Computed values

With DFT-r2SCAN, we obtain for In at the Σ13 (510)[001] symmetric tilt grain boundary in bcc Mo (on the most open Mo site of the GB, 1 solute/0.76 nm²) (remark: this method missed its lab check) a segregation energy from a substitutional site in bulk Mo (negative if bound) of -1.31 eV.